Formula  Space group  System  Method  Calculated energy band gap [eV]
InAu6Ti  C2/m  -  PBEsol  0.00
Ge2TeSe6  C2/m  -0.8% biaxial strain in the (010) plane  HSE06  0.00
Ag2TeBr6  R-3  -  RS-DDH  2.98
Ni12Zr2Si7  P-3  -3.6% biaxial strain in the (11-20) plane  HSEsol  0.00